compound & symmetry & method & remark & result \\
\hline
junction between InSb and In$_x$Ga$_{1-x}$Sb (x = 0.5) grown on InSb(001) & - & HSE06 + SOC & a layer has next to no gap & conduction band offset E$_c$(In$_{0.5}$Ga$_{0.5}$Sb) − E$_c$(InSb) -0.0913 eV; valence band offset E$_v$(InSb) − E$_v$(In$_{0.5}$Ga$_{0.5}$Sb) -0.141 eV; calculated band gap of InSb 0.0771 eV; calculated band gap of In$_{0.5}$Ga$_{0.5}$Sb -0.155 eV \\
TaN(10$\bar{1}$0) (P$\bar{6}$2m)/RbAu(110) (Pm$\bar{3}$m) interface & - & r²SCAN+rVV10 & - & minimum interfacial distance 2.68 Å \\
LiCl(100) (Fm$\bar{3}$m)/SrTiO$_3$(100) (Pm$\bar{3}$m) interface & - & r²SCAN+rVV10 & - & work of separation 0.530 J m-2; minimum interfacial distance 1.94 Å; dipole-induced potential shift at the interface -0.0475 eV \\
Y$_5$Tl$_2$Al$_2$ & Cmce, orthorhombic & DFT (r2SCAN) & - & magnetization M 0.00 μ_B/atom \\
YTe2 & P4/nmm & r²SCAN+rVV10 & - & mass density 6.59 g/cm³; formation energy ΔE$_{cp}$ relative to the most competing phases 40 meV atom⁻¹; cohesive energy of the solid 4.49 eV per atom; electronic density of states at the Fermi level N(E$_F$) 0.16 per eV per atom \\
junction between LaGa$_x$Sc$_{1-x}$O$_3$ (x = 0.75) and K$_{0.5}$Ag$_{0.5}$Nb$_{0.75}$Sb$_{0.25}$O$_3$ grown on KTaO$_3$(001) & - & a dielectric-dependent hybrid + SOC & this method failed a lab check: barrier for electrons & conduction band offset E$_c$(K$_{0.5}$Ag$_{0.5}$Nb$_{0.75}$Sb$_{0.25}$O$_3$) − E$_c$(LaGa$_{0.75}$Sc$_{0.25}$O$_3$) -3.23 eV \\
PdTe(10$\bar{1}$0) (P6$_3$/mmc)/AlGaAs$_2$(100) (P$\bar{4}$m2) [zincblende (110)] & - & r²SCAN+rVV10 with HSE06 band edges & this method failed a lab check: a barrier's change between two metals on one substrate & n-type barrier height 1.21 eV; p-type barrier height 0.538 eV \\
FeAs$_2$(101) (Pnnm)/Ba$_2$MgWO$_6$(100) (Fm$\bar{3}$m) interface & - & r²SCAN+rVV10 & - & work of separation 1.15 J m-2; minimum interfacial distance 1.89 Å; dipole-induced potential shift at the interface 0.768 eV \\